Simulation summary

compound, space group, system, method, remark, surface energy [J m-2]
Heusler TiPd2Al, Fm-3m, "(110) surface, 6.6 Å film", SOGGA, doubtful: it includes the strain energy of another functional's geometry, 1.8
CoGeTe(001) surface, Pbca, film 5.5 angstroms in thickness, HSE06 hybrid DFT, -, 0.8
BaAs₃(010) surface, P2₁/c, film 3.9 angstroms in thickness, rev-vdW-DF2, doubtful: it includes the strain energy of another functional's geometry, 0.6
Mg5Sc4, I4/mmm, "(100) surface, 9.4 Å film", MACE-MPA-0 (machine-learned potential), -, 1.0
NaLiZnO₂(100) surface, C2/m, film 10.5 angstroms in thickness, MACE-MPA-0+D3(BJ) (machine-learned potential), -, 0.9
RhPt2Sn4, R-3m, "(10-11) surface, 10.9 Å film", r2SCAN meta-GGA, -, 0.9
Co3PdNi, Cmcm, "(001) surface, 6.0 Å film", SevenNet-0 (machine-learned potential), -, 1.7
MgAu₂AgAl₂(112̄0) surface, P3̄m1, film 9.0 angstroms in thickness, PET-MAD-S 1.6 (machine-learned potential), -, 1.0
CaIr₂Sn₂(110) surface, P4/nmm, film 6.5 angstroms in thickness, HISS+SOC, doubtful: it includes the strain energy of another functional's geometry, 1.3
Ti₃CoS₆(112̄0) surface, R3̄, film 11.5 angstroms in thickness, SevenNet-0 (machine-learned potential), -, 0.5
Ir₂NiO₆(100) surface, P4₂/mnm, film 4.4 angstroms in thickness, DFT-LDA, doubtful: it includes the strain energy of another functional's geometry, 2.3
Nb₂CSb(112̄0) surface, R3̄m, film 8.2 angstroms in thickness, BLYP, doubtful: it includes the strain energy of another functional's geometry, 1.3